Simulation summary

reaction Co(tmeda)Cl2(g) + 2 Zn(C2H5)2(g) → Co(s) + 2 Zn(C2H5)Cl(g) + CH3N(CH3)CHCHN(CH3)CH3(g) + C2H4(g) + C2H6(g) + H2(g), tmeda: tetramethylethylenediamine by rev-vdW-DF2 (remark: this method missed its lab check, putting depositions too far uphill) -> reaction energy (electronic) -0.26 eV, free energy of reaction, ΔG_r, at 200 °C and a partial pressure of 1 bar for each gas -2.61 eV, free energy of reaction, ΔG_r, at 300 °C and a partial pressure of 1 bar for each gas -3.03 eV, free energy of reaction, ΔG_r, at 400 °C and a partial pressure of 1 bar for each gas -3.44 eV